First-principles data

Q: What does PET-MAD-S 1.6 (machine-learned potential) give for Hg2Be3SSe4 (space group R3m) (remark: without LO-TO splitting)?
A: The highest-frequency Γ mode without LO–TO splitting is 621 cm-1.

Task: estimate the DFT-PBEsol result for rhombohedral Sn2Ge3S2Se3 (space group R3m, rhombohedral) (remark: doubtful: it relaxed to a cell whose proportions differ from the given one's by over 8%).
Answer: volume 22.5 Å³/atom